| Crystal | Space group | System | Method | Energy in BEEF-vdW above the lower structure in its try's report [meV per atom] |
|---|---|---|---|---|
| Li2Bi | Cmcm | compare: structure | BEEF-vdW against the same structure | 36 |